Crystal; Symmetry; Case; Functional; Remark; Result
BaYB₂O₆; R3̄; -; PBEsol; without LO-TO splitting; maximum zone-center phonon frequency (no LO-TO splitting) 1234 cm^-1
Hf₂ZrSnSe₈; C2/m; -; r2SCAN+rVV10; -; average distance d_avg from Se to the 3 nearest atoms 2.692 Å
Lu₆N₃S₂O; C2/m; -; r2SCAN; -; near-Fermi-level density of states (DOS, window half-width ≈ 0.4 eV) 0.243 states/eV per atom
MgNi₂Cu₃; P6/mmm; -; HSE12s; -; "G_VRH 52.95 GPa; E_VRH 137.2 GPa; C11 178.9 GPa; C12 79.98 GPa; C13 66.03 GPa; C33 225.6 GPa"
V₂Zn₅Pt; C222; -; PET-OMat-S (machine-learned potential); -; bulk modulus B0 118 GPa
Ba₂Au₄ZnGaIn₂; C222; -; HSE06; -; cell volume per atom 25 Å3/atom
Hf₂Se₃Te; Cm; at 8 gigapascals; rev-vdW-DF2; -; near-Fermi-level density of states (DOS, window half-width ≈ 0.2 eV) 0.173 states/eV per atom
RuAs4; P-1; -; r2SCAN; -; formation energy -0.2 eV per atom
MoN; P6₃/mmc; -; r2SCAN-L; -; near-Fermi-level density of states (DOS, window half-width ≈ 0.2 eV) 0.386 states/eV per atom
AlIn3S2Se4; P1; -; PBEsol; -; "isotropic aggregate VP 3.078 km s⁻¹; polycrystalline shear wave velocity 1.780 km s⁻¹; θD from elastic constants 196.2 K"
BeCdGe2P4; I-4; -; r2SCAN; -; formation energy -0.2 eV per atom
TaMoPt₄; Pmmm; -; HSE06; -; frequency of the lowest Γ-point optical mode (negative values denote imaginary frequencies) 77.22 cm^-1